Computed values

crystal	space group	method	shear modulus [GPa]	modulus of elasticity [GPa]
MgBeSe2	#122	r2SCAN+rVV10	30	77
LaHgAl	#12	r2SCAN	38	96